PBE gives Ge2InSbTe5 (Cm) (remark: doubtful: it includes the strain energy of another functional's geometry) a ΔHf of -0.09 eV atom⁻¹.

MACE-MPA-0 (machine-learned potential) gives tetragonal FeTi₂CSn (#123) (remark: not the ground state) a ΔHf of -0.42 eV atom⁻¹.

MS2 gives Al2PAs (C2) (remark: doubtful: it includes the strain energy of another functional's geometry) a ΔHf of -0.68 eV atom⁻¹.

r2SCAN gives hexagonal Cu₂SnAg (#187) a ΔHf of 0.21 eV atom⁻¹.